Calculated properties

vdW-DF-C09 predicts that Sc substituting for W (next to 6 Se) in WSeTe [P-6m2] (1 in 8) (remark: doubtful: it includes the strain energy of another functional's geometry) has an energy of substitution of -1.62 eV.
PBEsol predicts that the (100) facet of orthorhombic ZnSiN2 (film thickness 13.1 Å) has a specific surface energy of 2.08 J m-2.